First-principles data

compound; space group; method; volume [Å³/atom]
Zr4RuPd; #123; GGA-PBEsol; 18.9